DFT results

| crystal | space group | functional | result |
|---|---|---|---|
| SnZnO₂ | Imma | PBE+D3(BJ) | density 5.328 g/cm^3; mean nearest-neighbor separation 2.071 Å; lattice parameter along the a axis 5.500 Å; lattice parameter b 5.574 Å; c-axis lattice parameter 8.786 Å; ⟨dNN⟩ (Zn site, 4-fold coordination) 2.016 Å |
| B₄PAsSb₂ | Cm | PBEsol | density 5.411 g/cm^3; mean nearest-neighbor separation 2.066 Å; lattice parameter along the a axis 11.55 Å; lattice parameter b 3.487 Å; c-axis lattice parameter 6.074 Å; interaxial angle β in the conventional cell 99.88 ° |